| Compound | Space group | Case | Functional | Calculated energy of the lowest unoccupied state relative to the highest occupied state [eV] | Total magnetic moment per cell [Bohr magnetons] | Largest on-site spin moment [Bohr magnetons] |
|---|---|---|---|---|---|---|
| ordered Hf0.25Ti0.75O2 | C222, no. 21 | vanadium on the Ti site (site 1 of 2), 1 in 9 | HSE06 | 2.765 | 1 | 0.787 |